Relaxed structures from a DFT study of the aqueous oxidation of the Si-Ge bond of Si(OH)3-GeH3 (a cluster model of SiGe) by H2SO5; 3 further explicit waters, its parts already together, multistep oxidation

They can include metastable forms and fragments. Learned potentials proposed many of the starting structures.

The reactants' complex (1 Ge, 14 H, 11 O, 1 S and 1 Si atoms, singlet), relaxed in B3LYP-D4 in a continuum of water:
28
pbc="F F F"
O -1.283 1.701 0.858
Si -1.78 0.497 -0.133
O -1.194 0.719 -1.68
O -1.112 -0.941 0.312
Ge -4.154 0.427 -0.025
O 1.497 0.619 -1.824
O 1.895 -0.49 -2.646
S 2.035 -1.87 -1.73
O 0.689 -2.185 -1.275
O 2.577 -2.768 -2.719
O 2.945 -1.532 -0.639
O 1.443 2.149 0.844
O 0.303 -1.227 2.61
O 2.338 -0.193 1.552
H 1.769 2.901 1.367
H -1.518 1.476 -2.195
H -0.463 -1.385 -0.287
H -4.694 -0.692 -0.937
H -4.758 1.769 -0.483
H -4.615 0.15 1.419
H 1.522 -0.661 2.014
H -0.318 1.909 0.898
H 1.713 2.331 -0.072
H -0.328 -1.192 1.848
H 0.502 0.619 -1.895
H 0.407 -2.167 2.826
H 2.55 -0.7 0.711
H 2.033 0.736 1.281

The products' complex (1 Ge, 14 H, 11 O, 1 S and 1 Si atoms, singlet), relaxed in B3LYP-D4 in a continuum of water:
28
pbc="F F F"
O 1.377 -0.41 -1.79
Si 0.533 -1.535 -0.979
O -1.043 -1.05 -1.084
O 0.816 -3 -1.638
Ge 1.993 -2.872 1.516
O 0.915 -1.678 0.597
O -1.717 1.067 -2.496
S -1.143 2.368 -1.785
O 0.273 2.075 -1.488
O -1.915 2.565 -0.558
O -1.323 3.413 -2.768
O 0.065 0.299 2.106
O -2.343 0.69 1.396
O 1.317 2.237 1.043
H 0.383 -0.496 1.575
H -1.704 -1.377 -0.454
H 0.76 -3.114 -2.598
H 3.307 -2.936 0.73
H 2.122 -2.214 2.891
H 1.222 -4.195 1.53
H -2.252 1.371 0.687
H 1.069 0.524 -1.727
H 0.58 1.115 1.726
H -0.932 0.444 1.864
H -1.529 0.243 -1.951
H -2.896 1.095 2.082
H 1.12 3.101 1.439
H 0.942 2.271 0.131

An intermediate (1 Ge, 14 H, 11 O, 1 S and 1 Si atoms, singlet), relaxed in B3LYP-D4 in a continuum of water:
28
pbc="F F F"
O -0.331 3.764 0.357
Si -0.127 1.678 0.432
O -1.195 1.726 -0.823
O -0.749 1.893 1.945
Ge 2.21 1.991 0.017
O 0.15 -0.088 0.512
O -1.092 -0.828 0.762
S -0.961 -1.647 2.198
O 0.145 -2.578 2.03
O -2.274 -2.253 2.24
O -0.707 -0.627 3.205
O -1.461 -0.534 -2.519
O 0.741 -1.529 -1.563
O 0.425 -3.788 -0.463
H -0.096 4.197 -0.482
H -1.514 -0.299 -3.46
H -0.743 1.092 2.509
H 2.405 2.794 -1.287
H 2.836 2.808 1.167
H 2.993 0.67 -0.114
H 0.704 -0.933 -0.747
H -1.297 0.912 -1.363
H 0.12 4.266 1.058
H -2.257 -1.062 -2.339
H 0.347 -3.498 0.475
H -0.103 -1.268 -2.057
H 0.628 -2.495 -1.191
H 1.204 -4.365 -0.497
